Simulation summary

KEuAu2Al2 (#8) / PBE (remark: doubtful) / density of electronic states g(E) within roughly 0.2 eV on either side of the Fermi level: 0.706 states/eV per atom / spin polarization near the Fermi level: 42.48 %
TlGaSeTe (#164) / PBE+D3(BJ) / density of electronic states g(E) within roughly 0.2 eV on either side of the Fermi level: 0.138 states/eV per atom
(11-20) theta-TaN surface (#187), thickness t = 8.9 Å / LDA / density of electronic states g(E) within roughly 0.2 eV on either side of the Fermi level: 0.530 states/eV per atom
Ni5CuAl6 (Cmmm), (010) surface, 12.2 Å film / r²SCAN+rVV10 / density of electronic states g(E) within roughly 0.2 eV on either side of the Fermi level: 0.419 states/eV per atom
Pd2SiGe (P21) / r2SCAN / density of electronic states g(E) within roughly 0.2 eV on either side of the Fermi level: 0.287 states/eV per atom
(11-20) Sc2Al surface (#194), thickness t = 12.2 Å / PBE / density of electronic states g(E) within roughly 0.2 eV on either side of the Fermi level: 1.261 states/eV per atom
Fe3Co2, (0001)-cut slab, film thickness ~8 Å, {111}-oriented with respect to the parent cubic axes / PBEsol / density of electronic states g(E) within roughly 0.2 eV on either side of the Fermi level: 0.871 states/eV per atom / spin polarization near the Fermi level: -68.26 % / largest atomic spin magnetic moment: 2.616 μB
(10-10) GaSe surface (#194), thickness t = 9.8 Å / PBE / density of electronic states g(E) within roughly 0.2 eV on either side of the Fermi level: 0.308 states/eV per atom
Pt2S2SeTe (#8) / PBEsol / density of electronic states g(E) within roughly 0.2 eV on either side of the Fermi level: 0.231 states/eV per atom
CoNiCu (Imm2) / PBE / density of electronic states g(E) within roughly 0.2 eV on either side of the Fermi level: 1.192 states/eV per atom / mean magnitude of the group velocity on the Fermi surface: 2.316 10⁵ m/s / spin polarization near the Fermi level: -73.52 % / largest atomic spin magnetic moment: 1.648 μB
ordered Mg0.5Cd0.5, (110)-cut slab, around 8 angstroms thick, outermost cadmium swapped out for calcium / PBE / density of electronic states g(E) within roughly 0.2 eV on either side of the Fermi level: 0.498 states/eV per atom
(010) Cu2Al3 surface (#12), thickness t = 8.7 Å / PBEsol / density of electronic states g(E) within roughly 0.2 eV on either side of the Fermi level: 0.364 states/eV per atom
Hf2ZrSe4Te2 (#12) / r²SCAN+rVV10 / density of electronic states g(E) within roughly 0.2 eV on either side of the Fermi level: 0.096 states/eV per atom
TiBr3 (R-3), sheet, 1 layer / LDA / density of electronic states g(E) within roughly 0.2 eV on either side of the Fermi level: 0.766 states/eV per atom / spin polarization near the Fermi level: 98.25 % / largest atomic spin magnetic moment: 0.850 μB
NaAlSi, (100) film, about 8 Å thick, with Zn for the outermost Al / LDA (remark: doubtful) / density of electronic states g(E) within roughly 0.2 eV on either side of the Fermi level: 0.628 states/eV per atom
omega-phase Ti / PBE / density of electronic states g(E) within roughly 0.2 eV on either side of the Fermi level: 0.949 states/eV per atom / mean magnitude of the group velocity on the Fermi surface: 2.349 10⁵ m/s
ScNbSe2Te2 (Pmn21), sheet, 2 layers / rVV10 (remark: doubtful) / density of electronic states g(E) within roughly 0.2 eV on either side of the Fermi level: 0.355 states/eV per atom
TaWTe4 (#8), two-dimensional structure, layer number N = 1 / PBEsol / density of electronic states g(E) within roughly 0.2 eV on either side of the Fermi level: 0.652 states/eV per atom
NbMo (Cmmm) / WC / density of electronic states g(E) within roughly 0.2 eV on either side of the Fermi level: 0.627 states/eV per atom / mean magnitude of the group velocity on the Fermi surface: 7.506 10⁵ m/s
Ta4MoS10 (#8), two-dimensional structure, layer count 2 / LDA / density of electronic states g(E) within roughly 0.2 eV on either side of the Fermi level: 0.504 states/eV per atom
(100) WMoN surface (#119), thickness t = 8.5 Å / r2SCAN / density of electronic states g(E) within roughly 0.2 eV on either side of the Fermi level: 0.440 states/eV per atom
PtNiGeSi (Pmn21), (100) surface, 7.1 Å film / LDA / density of electronic states g(E) within roughly 0.2 eV on either side of the Fermi level: 0.444 states/eV per atom
(111) fcc Ni surface, thickness t = 10.0 Å / WC / density of electronic states g(E) within roughly 0.2 eV on either side of the Fermi level: 1.694 states/eV per atom / spin polarization near the Fermi level: -80.10 % / largest atomic spin magnetic moment: 0.713 μB
(110) NbRu2Al surface (#123), thickness t = 8.8 Å / PBEsol (remark: doubtful) / density of electronic states g(E) within roughly 0.2 eV on either side of the Fermi level: 0.585 states/eV per atom